* non-crystalline La0.44Al0.33Zr0.16Hf0.07O1.61: r²SCAN with HSE06's shift (remark: a learned potential made the glass) computed E_g (Tauc) 5.45 eV, index of refraction (n) for 633 nm light 1.978
* amorphous Hf58Sr23Si19 oxynitride with 6% N: r²SCAN with HSE06's shift (remark: a learned potential made the glass) computed E_g (Tauc) 4.67 eV, index of refraction (n) for 633 nm light 1.927
* amorphous Hf58Zr30Al12 oxynitride with 43% N: r²SCAN with HSE06's shift (remark: a learned potential made the glass) computed E_g (Tauc) 3.45 eV, index of refraction (n) for 633 nm light 2.426
* non-crystalline Al0.54Hf0.46O1.73: r2SCAN (remark: a learned potential made the glass) static dielectric constant 13.8
* amorphous Y90Al5Zr5 oxide: r²SCAN+rVV10 (remark: a learned potential made the glass) ρ 5.047 g/cm^3, modulus of elasticity in tension 117 GPa, cation coordination number (mean) 6.00, average bond distance 2.260 Å, energy of formation -3.79 eV atom⁻¹
* non-crystalline Te0.54Ge0.28As0.18: r²SCAN+D3 (remark: a learned potential made the glass) ΔE_f 0.0690 eV atom⁻¹
* non-crystalline Al0.71Si0.16Ba0.08Sr0.05O1.51: r2SCAN (remark: a learned potential made the glass) static dielectric constant 8.28
* non-crystalline silicon magnesium oxynitride (Si0.53Mg0.47O0.568N0.641): r²SCAN with HSE06's shift (remark: a learned potential made the glass) computed E_g (Tauc) 4.57 eV, index of refraction (n) for 633 nm light 1.837
* non-crystalline yttrium silicon zirconium oxynitride (Y0.47Si0.39Zr0.14O1.636N0.086): r²SCAN with HSE06's shift (remark: a learned potential made the glass) computed E_g (Tauc) 5.00 eV, index of refraction (n) for 633 nm light 1.857
* melt-quenched amorphous AlHfSiOxNy (Al:Hf:Si = 40:36:24, O:N = 52:48): r²SCAN with HSE06's shift (remark: a learned potential made the glass) computed E_g (Tauc) 3.75 eV, index of refraction (n) for 633 nm light 2.100
* non-crystalline silicon aluminum oxynitride (Si0.88Al0.12O0.721N0.813): r2SCAN (remark: a learned potential made the glass) static dielectric constant 6.65
* non-crystalline SnZnInOx (Sn:Zn:In = 44:36:20): r2SCAN (remark: a learned potential made the glass) static dielectric constant 13.3
* amorphous Al59Zr26Hf10Si5 oxynitride with 46% N: r²SCAN+rVV10 (remark: a learned potential made the glass) ρ 4.657 g/cm^3, modulus of elasticity in tension 165 GPa, cation coordination number (mean) 4.82, average bond distance 1.976 Å, energy of formation -2.42 eV atom⁻¹
* amorphous In52Zn25Zr13Ge10 oxide: r2SCAN (remark: a learned potential made the glass) static dielectric constant 16.3
* non-crystalline Al0.75Mg0.19La0.06O1.41: r²SCAN with HSE06's shift (remark: a learned potential made the glass) index of refraction (n) for 633 nm light 1.693
* amorphous Ge28Se53S19: r²SCAN+rVV10 (remark: a learned potential made the glass) ρ 3.766 g/cm^3, modulus of elasticity in tension 13.6 GPa, average coordination number 2.56, average bond distance 2.334 Å, energy of formation -0.191 eV atom⁻¹
* non-crystalline Ni0.62N0.32P0.06: r2SCAN (remark: a learned potential made the glass) ρ 6.608 g/cm^3, average coordination number 8.40, average bond distance 2.302 Å, energy of formation 0.132 eV atom⁻¹
* amorphous Ge31As27Se42: a learned potential ρ 4.497 g/cm^3, atomic density 35.68 atoms/nm³, average coordination number 2.909
* non-crystalline Hf0.81Al0.13Ti0.06O1.94: r²SCAN with HSE06's shift (remark: a learned potential made the glass) computed E_g (Tauc) 4.52 eV, index of refraction (n) for 633 nm light 2.076
* amorphous Sn76Mg24 oxide: r²SCAN+rVV10 (remark: a learned potential made the glass) ρ 5.997 g/cm^3, modulus of elasticity in tension 127 GPa, cation coordination number (mean) 5.70, average bond distance 2.063 Å, energy of formation -1.97 eV atom⁻¹
* amorphous In57Zn35Sn8 oxide: r²SCAN+rVV10 (remark: a learned potential made the glass) ρ 6.496 g/cm^3, modulus of elasticity in tension 101 GPa, cation coordination number (mean) 5.18, average bond distance 2.106 Å, energy of formation -1.70 eV atom⁻¹
* amorphous Al53Ge28Na14Ti5 oxide: r2SCAN (remark: a learned potential made the glass) static dielectric constant 8.53
* non-crystalline Se0.61As0.39: r²SCAN with HSE06's shift (remark: a learned potential made the glass) index of refraction (n) for 1550 nm light 2.952
* non-crystalline Hf0.36Sc0.26Zr0.23Al0.15O1.79: r²SCAN with HSE06's shift (remark: a learned potential made the glass) computed E_g (Tauc) 5.32 eV, index of refraction (n) for 633 nm light 2.069
* non-crystalline aluminum silicon oxynitride (Al0.53Si0.47O1.136N0.399): r²SCAN with HSE06's shift (remark: a learned potential made the glass) computed E_g (Tauc) 5.50 eV, index of refraction (n) for 633 nm light 1.717
* non-crystalline Se0.55Ge0.25Sb0.14Ga0.06: r²SCAN with HSE06's shift (remark: a learned potential made the glass; this method failed a lab check: Tauc gap, between like materials) computed E_g (Tauc) 1.10 eV
* non-crystalline Se0.55Sb0.38As0.07: r2SCAN (remark: a learned potential made the glass) static dielectric constant 25.9
* non-crystalline Si0.67Ca0.28Al0.05O1.7: r²SCAN with HSE06's shift (remark: a learned potential made the glass) computed E_g (Tauc) 6.70 eV, index of refraction (n) for 633 nm light 1.567
* amorphous Ge20Te45Se35: r²SCAN with HSE06's shift (remark: a learned potential made the glass; this method failed a lab check: Tauc gap, between like materials) computed E_g (Tauc) 0.963 eV
* non-crystalline Se0.562Ge0.24S0.198: HSE06 (remark: a learned potential made the glass) computed E_gap (excl. tail states) 2.50 eV
* non-crystalline Al0.67Hf0.18Si0.15O1.67: r2SCAN (remark: a learned potential made the glass) static dielectric constant 9.59
* non-crystalline Sn0.33Zn0.3Al0.23Hf0.14O1.58: r²SCAN with HSE06's shift (remark: a learned potential made the glass) index of refraction (n) for 633 nm light 1.961